Simulation summary

WC run on Y2O3 in R-3c (remark: doubtful: it includes the strain energy of another functional's geometry) finished: heat of formation = -3.62 eV per atom [experimental value: Y2O3 (C): formation enthalpy = -1905.3 kJ/mol, or -3.9494 eV/atom (298 K)]